DFT results

formula & space group & case & method & remark & result \\
\hline
Sr$_{4}$Au$_{4}$BiSb$_{3}$ & P$\bar{4}$3m, no. 215 & - & r2SCAN & - & mean density of states in a window of roughly ±0.4 eV centred on E$_{F}$ 0.089 states/eV per atom \\
MnCo$_{2}$Ni$_{2}$ & C2/m, no. 12 & - & r2SCAN & - & mean density of states in a window of roughly ±0.4 eV centred on E$_{F}$ 0.814 states/eV per atom; near-E$_{F}$ spin polarization -62.55 %; highest spin moment of any atom 3.539 μB \\
TaV3WRu & Imm2 & - & LDA & - & mean density of states in a window of roughly ±0.4 eV centred on E$_{F}$ 0.712 states/eV per atom \\
Nb$_{4}$Rh$_{4}$SbP$_{3}$ & P$\bar{4}$3m, no. 215 & - & r2SCAN & doubtful: two programs disagree under PBEsol & mean density of states in a window of roughly ±0.4 eV centred on E$_{F}$ 0.824 states/eV per atom \\
La$_{3}$YSc$_{4}$Sb$_{4}$ & I4mm, no. 107 & strained +5.4% in shear between [001] and [100] & HISS & - & mean density of states in a window of roughly ±0.4 eV centred on E$_{F}$ 0.620 states/eV per atom; E$_{strained}$ − E$_{unstrained}$ 9.944 meV per atom; σ$_{shear}$ 2.133 GPa \\
CaTaO$_{3}$ & Imma, no. 74 & - & LDA & - & mean density of states in a window of roughly ±0.4 eV centred on E$_{F}$ 0.307 states/eV per atom \\
PdPt$_{3}$Ag$_{4}$ & C222, no. 21 & - & PBEsol & - & mean density of states in a window of roughly ±0.4 eV centred on E$_{F}$ 0.814 states/eV per atom; Hill-averaged shear modulus G$_{H}$ 55.54 GPa; modulus of elasticity (Hill average) 151.3 GPa; ω$_{max}$(Γ) of the simulation cell 204.1 cm⁻¹; enthalpy of mixing ΔH$_{mix}$ from the I41/amd end members PdAg and PtAg -3.925 meV per atom; Poisson's ratio (Voigt–Reuss–Hill average) 0.363 \\
Au6Bi3Te2Se & Cm & - & LDA & - & mean density of states in a window of roughly ±0.4 eV centred on E$_{F}$ 0.412 states/eV per atom \\
AgAu$_{3}$Sn & Cm, no. 8 & - & PBEsol & - & mean density of states in a window of roughly ±0.4 eV centred on E$_{F}$ 0.300 states/eV per atom; ω$_{max}$(Γ) of the simulation cell 135.5 cm⁻¹; enthalpy of mixing ΔH$_{mix}$ from the I4/m end members Ag$_{4}$Sn and Au$_{4}$Sn -26.27 meV per atom \\
Hf$_{2}$ZrTa$_{3}$Fe$_{6}$ & Cmmm, no. 65 & - & r2SCAN & - & mean density of states in a window of roughly ±0.4 eV centred on E$_{F}$ 0.681 states/eV per atom; near-E$_{F}$ spin polarization 22.35 %; highest spin moment of any atom 1.344 μB \\
TaCoNi$_{2}$ & Fmmm, no. 69 & - & PBEsol+SOC & - & mean density of states in a window of roughly ±0.4 eV centred on E$_{F}$ 1.101 states/eV per atom \\
MnIrPtAu & Pmmm, no. 47 & - & HSE06 & - & mean density of states in a window of roughly ±0.4 eV centred on E$_{F}$ 0.589 states/eV per atom; highest spin moment of any atom 4.386 μB \\